DFT results

With mBEEF, we obtain for Ba3IrO6 [C2/m, monoclinic] (-2.4% biaxial strain in the (010) plane) a net magnetization of 0.30 μB/atom.

Experiment gives unstrained MnB2 (AlB2 type, P6/mmm) a saturation moment per atom of 0.0633 μB. Calculations on AlB2-type MnB2 [P6/mmm] (+2.25% shear strain between [1-100] and [0001]) with AM05 yield a net magnetization of 0.00 μB/atom.